## low-density non-crystalline InGaZnO4 (mass density 4.75 g/cm³), In atom (neighbours O at 2.09, 2.18, 2.19, 2.34, 2.34 and 2.40 Å; nearest metal Ga at 2.99 Å; 5.04 Å from the defect) at an O vacancy (charge +1; the missing O was bonded to 2 In and 1 Zn; nearest metals In at 2.1 Å, Zn at 2.5 Å, In at 2.5 Å, Ga at 3.1 Å and Ga at 3.6 Å)
r²SCAN results
remark: not checked against measurements; a learned potential made the glass; this method's Ga and In couplings were 30 to 70% too small in two measured radicals; the isotropic part lacks core polarization; this form is never the stable one in HSE06
¹¹⁵In Fermi contact hyperfine coupling: 259 MHz
¹¹⁵In hyperfine coupling tensor principal component (smallest in magnitude): 251 MHz
second-strongest principal hyperfine coupling to the indium-115 nucleus: 252 MHz
principal ¹¹⁵In hyperfine coupling constant of greatest magnitude: 273 MHz